With DFT (r2SCAN), we obtain for the Mn-Pd-Pt compound Mn2Pd6Pt (C2/m) a resistivity times mean free path along worst axis of 15.6 ×10⁻¹⁶ Ω m².